First-principles data

We ran HSE06 on r²SCAN geometries on an In atom (bonded to 5 O; 3.92 Å from the defect) at interstitial H (charge -1; as a hydroxyl; nearest metals Ga at 2.5 Å, Ga at 2.7 Å, In at 2.7 Å, Zn at 2.7 Å and Ga at 2.8 Å) in am-InGaZnO4 (remark: such values missed their lab check, which had only other elements; a learned potential made the glass; it may ionize in a larger cell; metals trap two of the electrons, and in HSE06 such forms are almost never as stable as charge +1; includes a lasting rearrangement of the glass; the sign means little, as η is near 1) and found that its quadrupole coupling C_Q of ¹¹⁵In is -60 MHz.